Calculations on a surface Hf atom (bonded to 7 O and H; 2.0 Å below the adsorbate-free surface's top heavy atom) beside intact adsorbed SiH3(NMe2) on OH-terminated m-HfO2(-111) (terminal OH: 2.3 nm⁻², bridging OH: 2.3 nm⁻²) (coverage = 0.76/nm2) with r2SCAN on r2SCAN+rVV10 geometries yield a Bader charge of Hf (ground state) of 2.61 e and a Bader charge of Hf (with the core hole, counting its charge) of 2.73 e.